First-principles data

In5P3S3 (Pmm2) (at T = 600 K) was studied in r2SCAN+rVV10, where its frequency at 50% cumulative lattice thermal conductivity for 100 nm grains equals 50 cm⁻¹ and its frequency at 90% cumulative lattice thermal conductivity for 100 nm grains equals 126 cm⁻¹.
Within r2SCAN meta-GGA, BiScS3 (R3c) is found to have a k²_max (thickness-shear mode) of 8.3 %, a maximum e31,f of a clamped film of 1.12 C/m2 and a highest piezoelectric harvester figure of merit of 3.1 GPa.
Within r2SCAN meta-GGA, MnCr2Se4 (C2/m) (remark: without LO-TO splitting) is found to have an ω_max(Γ) of 281 cm⁻¹.
Within r2SCAN meta-GGA, YbTaO4 (P2/c) (at T = 600 K) is found to have a frequency at 50% cumulative lattice thermal conductivity for 100 nm grains of 82 cm⁻¹ and a frequency at 90% cumulative lattice thermal conductivity for 100 nm grains of 467 cm⁻¹.
MgPdSn (F-43m) was studied in PBEsol with spin–orbit coupling, where its electron-phonon coupling parameter λep equals 0.32, its share of the total EPC constant due to the three lowest-frequency phonon branches equals 56 %, its superconducting Tc equals 0.00 K, its anisotropic Tc equals 0.00 K, its electronic specific heat coefficient γ including electron-phonon enhancement equals 4.0 mJ/(K² mol of formula units) and its N_↑(EF) + N_↓(EF) equals 0.43 per eV per atom.
InO (I4/mmm) (at T = 300 K) was studied in r2SCAN meta-GGA, where its size of cubic forces relative to harmonic forces in per cent for classical thermal motion equals 18, its 4ph percentage of the scattering rate of heat-carrying modes equals 6 and its Wigner coherence term as a percentage of total κL equals 1.
Holes in KBiS2 (R-3m) was studied in r2SCAN with spin–orbit coupling (remark: The undoped crystal's own electrons and holes change the coefficient by 10 μV/K or more up to 10¹⁸ per cm³ at 900 K, and the second set's often at heavier doping and lower temperature too. Those values hang on the gap, and on giving electrons and holes the same relaxation time. r2SCAN usually makes a gap too narrow. HSE06 gives these bands a gap of 1.54 eV), where its Seebeck coefficient at 600 K and a carrier concentration of 1e+18 cm⁻³ equals 842 uV/K, its Seebeck coefficient at 600 K and a carrier concentration of 1e+19 cm⁻³ equals 644 uV/K, its Seebeck coefficient at 600 K and a carrier concentration of 1e+20 cm⁻³ equals 445 uV/K and its Seebeck coefficient at 600 K and a carrier concentration of 1e+21 cm⁻³ equals 245 uV/K.
Within r2SCAN+rVV10, POF (P21) (remark: without LO-TO splitting) is found to have an ω_max(Γ) of 927 cm⁻¹.
Within HSE06 with spin–orbit coupling, n-type carriers in HgCd2O3 (Imm2) is found to have a Seebeck coefficient at 900 K and a carrier concentration of 1e+18 cm⁻³ of -134 uV/K, a Seebeck coefficient at 900 K and a carrier concentration of 1e+19 cm⁻³ of -137 uV/K and a Seebeck coefficient at 900 K and a carrier concentration of 1e+20 cm⁻³ of -71 uV/K.
Within r2SCAN+rVV10, BaTm2S4 (Pnma) (at T = 600 K) is found to have a lattice thermal conductivity of 2.0 W m-1 K-1, a κ_lat without phonon-isotope scattering of 2.0 W m-1 K-1, a lattice contribution to the thermal conductivity with 100 nm grains of 1.5 W m-1 K-1, a phonon thermal diffusivity of 1.2 mm²/s, a volumetric specific heat at constant volume of 1.65 MJ/(m³ K) and a heat-capacity-weighted relative anharmonic linewidth (% of phonon frequency) of 3.4.
ScVO4 (Cmcm) (at T = 600 K) was studied in r2SCAN meta-GGA, where its lattice contribution to the thermal conductivity parallel to a equals 6.0 W m-1 K-1, its lattice thermal conductivity along the b axis equals 3.7 W m-1 K-1 and its lattice thermal conductivity along [001] equals 5.2 W m-1 K-1.
ordered CaSe0.25S0.75 (P2/c) (at T = 300 K) was studied in r2SCAN meta-GGA, where its median phonon MFP for thermal transport equals 54 nm, its median speed of heat-carrying phonons equals 3.1 km/s and its median lifetime of heat-carrying phonons equals 17 ps.
Within r2SCAN and r2SCAN+rVV10, ordered BaSe0.5S0.5 (I41/amd) is found to have a static dielectric constant κ of 12.6.
Within r2SCAN meta-GGA, BeCN2 (I-42d) (remark: signs depend on the cell's orientation) is found to have a Pockels tensor component r41 of -0.76 pm/V and a Pockels tensor component r63 of -0.57 pm/V.
Within r2SCAN meta-GGA, Mo8P5 (Pm) is found to have a high-energy cut-off of the phonon spectrum of 63 meV.
Hole carriers in Ba2Te3 (P-1) was studied in HSE06 with spin–orbit coupling, where its Seebeck coefficient at 900 K and a carrier concentration of 1e+18 cm⁻³ equals 738 uV/K, its Seebeck coefficient at 900 K and a carrier concentration of 1e+19 cm⁻³ equals 546 uV/K, its Seebeck coefficient at 900 K and a carrier concentration of 1e+20 cm⁻³ equals 350 uV/K and its Seebeck coefficient at 900 K and a carrier concentration of 1e+21 cm⁻³ equals 167 uV/K.
RhPS (Pca21) was studied in r2SCAN meta-GGA, where its NLO coefficient d_powder equals 16.0 pm/V, its max. d_SHG (all polarizations parallel) equals 26.4 pm/V and its Miller coefficient equals 0.006 pm/V.
Within r2SCAN meta-GGA, La4O4SeS2 (Amm2) is found to have a closest S–S contact distance of 2.16 Å, a nearest-neighbour La–O distance of 2.34 Å and a nearest-neighbour La–Se distance of 3.19 Å.
ZnGeP2 (P-4m2) was studied in r2SCAN meta-GGA, where its single-crystal elastic constant C11 equals 169 GPa, its single-crystal elastic constant C12 equals 25.7 GPa, its single-crystal elastic constant C13 equals 59.3 GPa, its single-crystal elastic constant C33 equals 138 GPa, its single-crystal elastic constant C44 equals 69.5 GPa and its single-crystal elastic constant C66 equals 37.5 GPa.
Within r2SCAN+rVV10 and r2SCAN, BaSe2 (C2/c) is found to have an electron Fröhlich coupling constant of 1.18, a stabilisation energy of the electron polaron of 20 meV, a polaron-renormalized electron effective mass of 0.33 m_e, a Fröhlich α (holes) of 2.77, a h⁺ polaron binding energy of 47 meV and a polaron-renormalized hole effective mass of 2.9 m_e.
Ba7Cr(BO3)6 (P-1) (at T = 300 K) was studied in r2SCAN+U, where its frequency at 50% cumulative lattice thermal conductivity for 100 nm grains equals 43 cm⁻¹ and its frequency at 90% cumulative lattice thermal conductivity for 100 nm grains equals 151 cm⁻¹.
Within r2SCAN meta-GGA, Y3MnGaS7 (P63) (at T = 300 K) is found to have a lattice contribution to the thermal conductivity parallel to a of 1.5 W m-1 K-1, a lattice thermal conductivity along the b axis of 1.5 W m-1 K-1 and a lattice thermal conductivity along [001] of 2.6 W m-1 K-1.
Within r2SCAN meta-GGA, Ca3ZnGe5O14 (P321) is found to have a square root of the c-axis mean-square displacement (MSD) of Ca at 298 K of 0.084 Å, an rms vibrational amplitude of calcium in a direction perpendicular to c at 298 K of 0.101 Å, a square root of the c-axis mean-square displacement (MSD) of Zn at 298 K of 0.074 Å, an rms vibrational amplitude of zinc in a direction perpendicular to c at 298 K of 0.095 Å, a square root of the c-axis mean-square displacement (MSD) of Ge at 298 K of 0.075 Å and an rms vibrational amplitude of germanium in a direction perpendicular to c at 298 K of 0.082 Å.
Within r2SCAN meta-GGA, Mg2ZnF6 (P-3m1) (at T = 300 K) is found to have a frequency at 50% cumulative lattice thermal conductivity for 100 nm grains of 84 cm⁻¹ and a frequency at 90% cumulative lattice thermal conductivity for 100 nm grains of 239 cm⁻¹.
olivine-type CaMnGeO4 was studied in r2SCAN+U, where its rms vibrational amplitude of calcium along a single axis at T = 0 K equals 0.047 Å, its rms vibrational amplitude of manganese along a single axis at T = 0 K equals 0.046 Å, its rms vibrational amplitude of germanium along a single axis at T = 0 K equals 0.037 Å and its rms vibrational amplitude of oxygen along a single axis at T = 0 K equals 0.057 Å.
Y2MnScS6 (P21/c) (at T = 300 K) was studied in r2SCAN meta-GGA, where its lattice contribution to the thermal conductivity parallel to a equals 1.9 W m-1 K-1, its lattice thermal conductivity along the b axis equals 2.0 W m-1 K-1 and its lattice thermal conductivity along [001] equals 2.0 W m-1 K-1.
Within PBEsol with spin–orbit coupling, Hf3Cu4Si2 (P-62m) is found to have an intraband plasma frequency Ωp of 2.3 eV, a root mean square electron velocity on the Fermi surface of 0.27 ×10⁶ m/s, a N_↑(EF) + N_↓(EF) of 0.41 per eV per atom, an electron-phonon coupling parameter λep of 0.29, an electron–phonon transport coupling constant λtr of 0.31 and a phonon energy at which the cumulative transport electron-phonon coupling reaches half its total of 16 meV.
BaMn2AsP (I4mm) (at 600 K) was studied in r2SCAN meta-GGA, where its lattice thermal conductivity equals 2.0 W m-1 K-1, its κ_lat without phonon-isotope scattering equals 2.0 W m-1 K-1, its lattice contribution to the thermal conductivity with 100 nm grains equals 1.6 W m-1 K-1, its phonon thermal diffusivity equals 1.1 mm²/s, its volumetric specific heat at constant volume equals 1.83 MJ/(m³ K) and its heat-capacity-weighted relative anharmonic linewidth (% of phonon frequency) equals 2.6.
BaSrCuO3 (C2/m) was studied in r2SCAN meta-GGA, where its Ba phonon band center equals 111 cm⁻¹, its Sr phonon band center equals 145 cm⁻¹, its Cu phonon band center equals 213 cm⁻¹ and its O phonon band center equals 334 cm⁻¹.
Ba2ZnSc(BO3)3 (P-1) was studied in r2SCAN meta-GGA, where its rms vibrational amplitude of barium along a single axis at T = 0 K equals 0.037 Å, its rms vibrational amplitude of zinc along a single axis at T = 0 K equals 0.045 Å, its rms vibrational amplitude of scandium along a single axis at T = 0 K equals 0.041 Å, its rms vibrational amplitude of boron along a single axis at T = 0 K equals 0.053 Å and its rms vibrational amplitude of oxygen along a single axis at T = 0 K equals 0.060 Å.
Within r2SCAN meta-GGA, ordered HgGe0.5Si0.5P2 (I-4) (at T = 600 K) is found to have a frequency at 50% cumulative lattice thermal conductivity for 100 nm grains of 43 cm⁻¹ and a frequency at 90% cumulative lattice thermal conductivity for 100 nm grains of 144 cm⁻¹.
Within r2SCAN+rVV10 and r2SCAN, BiIn2Se4 (P4/nnc) is found to have a ν of the strongest IR band of 103 cm⁻¹, an absolute infrared intensity of the most intense band of 690 km/mol, an infrared intensity sum of 1620 km/mol and a highest longitudinal-optic (LO) polar mode frequency of 245 cm⁻¹.